[transition-state theory on rev-vdW-DF2//r2SCAN+rVV10] amorphous Al2O3 with 7.2 OH per nm², reaction [C11H19O2]* + MoO2Cl2 → Cl* + [C11H19O2]MoO2Cl* at a full inhibitor layer of 2,2,6,6-tetramethyl-3,5-heptanedione (enol) (bound by Hthd + OH* → C11H19O2* + H2O; 1.8 per nm²), less one molecule per cell,, 1.11 nm² cell, gas at 10 Pa (remark: not checked against measurements; one patch of a glass that a learned potential made; the slab has a lower form; with estimated vibrations): log10 of the rate constant of the reaction from the adsorbed state in s⁻¹ (400 °C) = 2.5
[transition-state theory on rev-vdW-DF2//r2SCAN+rVV10] bare Ru(0001) surface, reaction [C4H9S]* + Hf(NO3)4 → NO3* + [C4H9S]Hf(NO3)3 at a full inhibitor layer of butanethiol (bound by BuSH → C4H9S* + ½ H2; 5.7 per nm²), 1.57 nm² supercell, gas pressure 10 Pa (remark: not checked against measurements; from a constrained structure, not a true saddle; the adsorbed precursor is ionized, so this holds only at about one per cell; with estimated vibrations): log10 of the rate constant of the reaction from the adsorbed state in s⁻¹ (250 °C) = -31.1